Calculated properties

| Crystal | System | Theory | Remark | Result |
|---|---|---|---|---|
| amorphous In-Ga-Zn oxide (In:Ga:Zn = 1:1:4) | O atom (bonded to 3 In and 1 Ga; 3.94 Å from the defect) at interstitial H (charge +1; as a hydroxyl; nearest metals Ga at 2.5 Å, Zn at 2.5 Å, Zn at 2.6 Å, Zn at 2.7 Å and In at 2.8 Å) | r2SCAN meta-GGA | not checked against measurements; a learned potential made the glass; without the cell's charged background, about 0.2 eV higher per unit of positive charge; with the core hole its sign may differ | O 1s XPS binding energy shift (initial-state approximation) referenced to the mean of all O sites in the defect-free film 0.35 eV; initial-state O 1s core-level shift (CLS) from the same atom's binding energy in the pristine structure 0.23 eV |
| amorphous InGaZnO4 with a low mass density of 4.75 g cm⁻³ | O atom (bonded to 2 In, 1 Ga and 1 Zn; 3.12 Å from the defect) at interstitial H (charge +1; as a hydroxyl; nearest metals Zn at 2.5 Å, In at 2.6 Å, Ga at 2.6 Å, Zn at 2.6 Å and Zn at 2.8 Å) | r2SCAN meta-GGA | not checked against measurements; a learned potential made the glass; includes a lasting rearrangement of the glass; without the cell's charged background, about 0.2 eV higher per unit of positive charge; with the core hole its sign may differ | O 1s XPS binding energy shift (initial-state approximation) referenced to the mean of all O sites in the defect-free film 0.76 eV; initial-state O 1s core-level shift (CLS) from the same atom's binding energy in the pristine structure -0.18 eV |
| gas-phase dissociative ionization e⁻ + Ir(EtCp)(C2H4)2 → Ir(C2H4)2 + EtCp⁺ + 2 e⁻ | - | B2GP-PLYP-D3(BJ)//ωB97X-D3(BJ) | not checked against measurements; a ground state's spin is unsure | thermochemical reaction threshold ΔE(0 K) 11.91 eV |
| the gas-phase reaction SnHI3 → SnI3 + H | - | ωB97M(2)//PBE0-D3(BJ) | - | bond dissociation energy at 298 K (as an enthalpy) 270.7 kJ mol⁻¹ |
| gaseous Hf(MeCp)(NMe2)⁻ | doublet, anion of: (dimethylamido)(methylcyclopentadienyl)hafnium | ωB97M-V//ωB97X-D3(BJ) | - | quartet–doublet electronic energy gap (EQ − ED) 0.66 eV |
| perovskite cell of 8 SrTiO3 units with 1 of its titanium atoms replaced by hafnium | stress-free, space group R3 | DD-PBE0 on r2SCAN+rVV10 geometries | not checked against measurements | calculated band gap Eg 3.77 eV |
| aqueous cleavage of the Ti-O bond of Ti(OH)3-OSi(OH)3 (a cluster model of a silicate of Ti) by acid hydrolysis with H3O⁺ | 3 additional explicit water molecules, 1 M etchant, hydrolysis | r2SCAN-D4/SMD//B3LYP-D4 | this method missed its lab check; the metal has fewer neighbors than in many solids, so may react far more easily than its film; the metal may hold too few waters; ωB97M-V's barriers on metals are below measured ones; forms with a further bridge, which can be much lower, were left out | maximum Gibbs energy rise from the reactants or any minimum to a later transition state at 25 °C 31.7 kJ mol⁻¹; base-10 logarithm of the per-bond Eyring rate in s⁻¹ at 25 °C and an etchant concentration of 1 mol L⁻¹ 7.2 |
| free-electron attachment to gas-phase Si(NC4H8) producing the atomic silicon anion and neutral NC4H8 | ligand: pyrrolidino | CCSD(T)//ωB97X-D3(BJ) | not checked against measurements | thermochemical reaction threshold ΔE(0 K) 2.49 eV |
| native cobalt oxide, modelled as wurtzite CoO(0001) with 5.7 bridging OH/nm² | reaction [C2H3O2]* + Ru(tmm)(CO)3 → [C2H3O2]Ru(tmm)(CO)2* + CO (Ru(tmm)(CO)3 = tricarbonyl(trimethylenemethane)ruthenium) at a full inhibitor layer of acetic acid (bound by AcOH + OH* → C2H3O2* + H2O; 5.7 per nm²), less one molecule per cell,, cell footprint 1.40 nm² | HSE06-D3(BJ)//r2SCAN+rVV10 | not checked against measurements; an unconfirmed saddle | TS energy relative to separated reactants 2.20 eV; activation energy from the adsorbed state 2.88 eV |
| the reaction PO* → O* + P* on Rh(211) | - | rev-vdW-DF2 | - | dTS(O-P), breaking bond 2.39 Å; magnitude of the TS imaginary frequency with the slab atoms held fixed 116 cm-1; Bader charge on the adsorbate in the transition state (net) -0.45 e; zero-point energy correction to the forward activation energy -0.02 eV |
| AlN (wurtzite), Sc content 25% of all cation sites, adjacent basal planes filled in turn by Sc | fully relaxed Al36Sc12N48 supercell | r2SCAN meta-GGA | - | open-circuit longitudinal sound velocity along the c axis 9.98 km s⁻¹ |
| diamond cubic Si | vacancy-bismuth pair (V_{Si}–Bi_{Si}), spin magnetic moments of 1 and 2 μB in charge states 0 and -1, respectively | HISS | the spin is unsure; may be a broken-symmetry spin state; such values missed their lab check | E(q = 0, Req of q = -1) − E(q = 0, Req of q = 0) 0.14 eV; Huang–Rhys factor for lattice relaxation after the charge-state change -1 → 0, evaluated in charge state 0 7.7; ħω_eff, charge state q = 0, along the 0/-1 configuration coordinate 18 meV; E(q = -1, Req of q = 0) − E(q = -1, Req of q = -1) 0.12 eV; Huang–Rhys factor for lattice relaxation after the charge-state change 0 → -1, evaluated in charge state -1 7.0; ħω_eff, charge state q = -1, along the 0/-1 configuration coordinate 17 meV |